Calculations on monoclinic potassium silanide (KSiH3) (space group P21/m) with DFT (LDA) (remark: doubtful) yield a mean electron effective mass of 0.62 electron masses.